Computed values

With PBE, we obtain for S2 Sn1 in Fd-3m an enthalpy of formation of -0.37 eV/atom. As measured, S2 Sn1 (P-3m1) has a formation enthalpy of -167 kJ/mol, or -0.577 eV/atom (298 K). With PBEsol, we obtain for As3 In6 P2 Sb1 in P31m (-3% [0001] uniaxial strain) a cell volume per atom of 27.7 Å3/atom. With SCAN, we obtain for antifluorite Na2Te (+0.8% [111] uniaxial strain) a calculated energy band gap of 2.62 eV. Calculations on L12 Pt3Sn (under 6 GPa) with LDA yield a density of states within about 0.2 eV of the Fermi energy of 0.283 states/eV per atom and an average v_F of 3.280 10⁵ m/s.